PBE run on (110)-oriented cubic GaRhLi₂ surface [F-43m, cubic], 6.3 Å film finished: DOS within ~0.2 eV of EF = 0.247 states/eV per atom
PBE run on WGeSi [I4mm], Al substituting for Si, 1 in 9 finished: substitution energy E_sub = -0.12 eV